DFT results

An Er$_\text{Ga}$ center in ordered Ga$_{0.875}$Al$_{0.125}$As (F$\bar{4}$3m) (ordered-alloy host, Wyckoff position 24g, coordinated by 4 As atoms (mean bond length 2.46 Å)) was studied in DD-RSH-CAM, where its nearest-neighbour distance d$_{NN}$ of Er (neighbour: As), charge 0 equals 2.70 Å and its erbium displacement from the lattice site in the 0 charge state equals 0.12 Å.